Calculated properties

[r2SCAN] Sc4AuSnN2 (P-6m2): real relative permittivity (n² − k²) at 633 nm = -4.5, Im(ε) at 633 nm = 12
[r2SCAN] Ga4La3Sc2 (No. 12): real relative permittivity (n² − k²) at 633 nm = -0.03, Im(ε) at 633 nm = 20